compound	symmetry	case	method	result
Nb5W2	R-3m, rhombohedral	-	HSE06	density of states within about 0.2 eV of the Fermi level 0.821 states/eV per atom
FeIr4La2Sn3	P-4m2, tetragonal	fixed La2FeIr4Ge3 cell	mBEEF	density of states within about 0.2 eV of the Fermi level 0.574 states/eV per atom; spin polarisation near the Fermi level -20.60 %; largest spin moment on one atom 2.749 μB